Computed values

Compound & Symmetry & Theory & Result \\
\hline
SrAu5Ge2 & Immm & r2SCAN & interband ε2 (0.5 eV) 38; interband ε2 (0.75 eV) 36; interband ε2 (1 eV) 36; interband ε2 (1.25 eV) 23; interband ε2 (1.5 eV) 18; interband ε2 (2 eV) 21 \\
magnesium platinum antimonide Mg$_2$Pt$_8$Sb & P4/mmm & r2SCAN & interband ε2 (3 eV) 13; interband ε2 (5 eV) 5.3 \\
In6SnBi & P4/mmm & r2SCAN & interband ε2 (0.5 eV) 144; interband ε2 (0.75 eV) 103; interband ε2 (1 eV) 61; interband ε2 (1.25 eV) 47; interband ε2 (1.5 eV) 30; interband ε2 (2 eV) 19 \\
Ti-V-W compound TiV$_4$W$_3$ & P4/mmm & r2SCAN & interband ε2 (0.5 eV) 54; interband ε2 (0.75 eV) 50; interband ε2 (1 eV) 37; interband ε2 (1.25 eV) 25; interband ε2 (1.5 eV) 21; interband ε2 (2 eV) 23 \\
niobium aluminum carbide Nb$_3$Al$_2$C & P4$_1$32 & r2SCAN & interband ε2 (0.5 eV) 92; interband ε2 (0.75 eV) 30; interband ε2 (1 eV) 28; interband ε2 (1.25 eV) 29; interband ε2 (1.5 eV) 33; interband ε2 (2 eV) 25 \\
vulcanite copper(II) telluride & - & r2SCAN+rVV10 & interband ε2 (0.5 eV) 18; interband ε2 (0.75 eV) 16; interband ε2 (1 eV) 8.5; interband ε2 (1.25 eV) 6.0; interband ε2 (1.5 eV) 3.5; interband ε2 (2 eV) 1.9 \\
AsCHf$_2$ & R3m & r2SCAN & interband ε2 (3 eV) 14; interband ε2 (5 eV) 11 \\
Ca2La3Pt2 & C2/m & r2SCAN & interband ε2 (3 eV) 5.7; interband ε2 (5 eV) 6.8 \\